With DFT (LDA), we obtain for P-doped anatase TiO2 (4 P on Ti sites and 1 Ti vacancy per 12 formula units) (minimum-energy configuration among those examined, symmetry P1, at zero applied stress, ideal anatase axes ordered a ≤ b) (remark: the same calculation in PBEsol on the r2SCAN+rVV10 structure missed its lab check; the anatase cell is partly reconstructed) an electronic contribution to the permittivity along a of 4.85, a high-frequency dielectric constant along b of 4.82 and a high-frequency dielectric constant along c of 4.59. Calculations on BaZrO3 (perovskite, 8 f.u.) with Ga-for-Zr substitution (×1) and interstitial H (×1) (min-energy config. found, stress = 0, SG Pm, axes a_pc ≤ b_pc ≤ c_pc) with PBEsol on r²SCAN+rVV10 geometries (remark: this method missed its lab check; its symmetry isn't settled) yield an electronic contribution to the permittivity along a of 4.87, a high-frequency dielectric constant along b of 4.88 and a high-frequency dielectric constant along c of 4.82.